bare Mo(110), reaction [C4H9S]* + InMe3 → Me* + [C4H9S]InMe2* (InMe3 = trimethylindium) at a full inhibitor layer of butanethiol (bound by BuSH → C4H9S* + ½ H2; 5.9 per nm²), less one molecule per cell,, 1.54 nm² cell / r²SCAN+rVV10 (remark: not checked against measurements; other bonds change too) / reaction energy with the products still adsorbed, referenced to the separated reactants: -0.73 eV
clean (0001) facet of Ru, reaction [C4H7O]* + Ru(dmbd)(CO)3 → [C4H7O]Ru(dmbd)(CO)2* + CO (Ru(dmbd)(CO)3 = tricarbonyl(2,3-dimethylbutadiene)ruthenium) at a full inhibitor layer of butanal (bound by butanal → C4H7O* + ½ H2; 3.8 per nm²), less one molecule per cell,, cell footprint 1.57 nm² / optB88-vdW//r²SCAN+rVV10 (remark: not checked against measurements) / reaction energy to the fully separated products, referenced to the separated reactants: -0.56 eV
bare W(110), reaction HfCp2Me2 → Hf(C5H5)2Me* + Me* (HfCp2Me2 = bis(cyclopentadienyl)dimethylhafnium) at a full inhibitor layer of (dimethylamino)trimethylsilane (bound by SiMe3(NMe2) → SiC5H14N* + ½ H2; 2.0 per nm²), less one molecule per cell,, 1.48 nm² cell / optB88-vdW//r²SCAN+rVV10 (remark: not checked against measurements) / reaction energy with the products still adsorbed, referenced to the separated reactants: -1.64 eV
α-cristobalite SiO2(101) with 4.9 F per nm², etch step (*O)SiF3 + *Si-F → *O-*Si + SiF4(g) (SiF4 leaving, with a neighbour's F; once the site has reacted with 2 HF), 1.63 nm² cell / ωB97M-V//r²SCAN+rVV10 (remark: r2SCAN+rVV10 missed its lab check on desorption) / reaction energy to the separated products: 2.94 eV / E_des(product): 0.32 eV
*CH2CO → *CHCO + *H over Ir(111) / RPBE//rev-vdW-DF2 (remark: not checked against measurements) / reaction energy with each species adsorbed separately: -0.35 eV
SiClF* → SiCl* + F* on Ru/Si-terminated RuSi(110) with the CsCl structure / RPBE//rev-vdW-DF2 (remark: not checked against measurements) / reaction energy with each species adsorbed separately: 0.62 eV
the reaction Ni(CH3)Cl* + H* → NiCl* + CH4* on Al/Ni-terminated NiAl(110) / optB88-vdW//rev-vdW-DF2 (remark: this method puts whole depositions too far uphill) / reaction energy with each species adsorbed separately: -0.33 eV
TiN(111), with a full layer of O in the places of the next N, and H on one O in three, reaction O-H* + Hf(NO3)4 → O-Hf(NO3)3* + HNO3, 0.93 nm² cell / optB88-vdW//r²SCAN+rVV10 (remark: not checked against measurements) / reaction energy to the fully separated products, referenced to the separated reactants: -0.82 eV / E(separated products) − E(separated reactants), with the surface annealed: -0.92 eV